Calculated properties

GGA-PBEsol gives Ir diffusion in the Rh bulk (remark: the same calculation in r2SCAN missed its lab check) an Ir–V pair migration energy (Rh sites) of 2.42 eV.